Computed values

According to r2SCAN+rVV10, hexagonal LaCu2(10-11)/tetragonal WSi2(101) has an interface separation energy of 2.82 J/m^2, a minimum interfacial distance of 2.23 Å and a contact potential difference (CPD) of -2.01 eV.
According to r2SCAN+rVV10, cubic TiN(100)/tetragonal BaTe2(101) (remark: this method failed a lab check: work of separation) has an interface separation energy of 0.906 J/m^2.
According to r2SCAN+rVV10, trigonal HfS2(0001)/tetragonal AuI(001) has an interface separation energy of 0.229 J/m^2, a minimum interfacial distance of 3.60 Å and an interface dipole potential step ΔV of 0.341 eV.
At the r2SCAN+rVV10 level, tetragonal Ta2Se(001)/cubic TiC(100) shows an interface separation energy of 0.563 J/m^2, a minimum interfacial distance of 3.15 Å and a contact potential difference (CPD) of -0.728 eV.
At the r2SCAN+rVV10 level, cubic Nb3Ge(100)/orthorhombic Ta3I7(001) (remark: this method failed a lab check: work of separation) shows an interface separation energy of 0.819 J/m^2.
At the r2SCAN+rVV10 level, hexagonal NiSb(10-10)/fcc Cu(100) shows an interface separation energy of 1.91 J/m^2, a minimum interfacial distance of 2.50 Å and a contact potential difference (CPD) of 0.145 eV.
At the r2SCAN+rVV10 level, fcc Al(100)/orthorhombic SrHfO3(010) (remark: this method failed a lab check: work of separation) shows an interface separation energy of 1.29 J/m^2.
At the r2SCAN+rVV10 level, Fm-3m Ca(100) on Fm-3m Cu(100), fit 2 shows an interface separation energy of 1.85 J/m^2, a minimum interfacial distance of 2.63 Å and a contact potential difference (CPD) of -1.73 eV.
At the r2SCAN+rVV10 level, WC-type ZrTe(10-11)/fcc Pt(111) shows an interface separation energy of 3.83 J/m^2, a minimum interfacial distance of 2.53 Å and a contact potential difference (CPD) of -2.65 eV.
According to r2SCAN+rVV10, hexagonal MnTe(0001)/rhombohedral Sb2Te3(0001) has an interface separation energy of 0.210 J/m^2, a minimum interfacial distance of 4.07 Å and an interface dipole potential step ΔV of -0.148 eV.
At the r2SCAN+rVV10 level, cubic ZrRu(100)/PbFCl-type BaHBr(001) (remark: this method failed a lab check: work of separation) shows an interface separation energy of 0.987 J/m^2.
At the r2SCAN+rVV10 level, cubic NiAl(110)/cubic Pd16S7(110) shows an interface separation energy of 3.07 J/m^2, a minimum interfacial distance of 2.21 Å and a contact potential difference (CPD) of -0.0150 eV.
According to r2SCAN+rVV10, rhombohedral NaInSe2(11-20)/tetragonal SnO2(100) has an interface separation energy of 0.705 J/m^2, a minimum interfacial distance of 2.18 Å and an interface dipole potential step ΔV of -1.45 eV.
According to r2SCAN+rVV10, hexagonal C(0001)/monoclinic Zn2V2O7(110) (remark: this method failed a lab check: work of separation) has an interface separation energy of 0.295 J/m^2.
At the r2SCAN+rVV10 level, Fm-3m PbSe(100) on I4/mmm Ba2HfS4(001) shows an interface separation energy of 0.470 J/m^2, a minimum interfacial distance of 3.06 Å and an interface dipole potential step ΔV of 0.922 eV.
According to r2SCAN+rVV10, cubic SrO(100)/scheelite CaWO4(001) has an interface separation energy of 0.617 J/m^2, a minimum interfacial distance of 2.60 Å and an interface dipole potential step ΔV of -0.394 eV.